Computed values

[r2SCAN+rVV10] AlSeBr (#156): magnetic moment = 0.0 μB per atom
[DFT (r2SCAN)] Mg3Al8Si3P14 (Pm): optical dielectric constant calculated with r2SCAN = 7.57